Simulation summary

## rhombohedral In2AlGaO6 (space group R3)
RPBE results
formation energy referenced to the R32 phases of InGaO3 and InAlO3: -1.015 meV per atom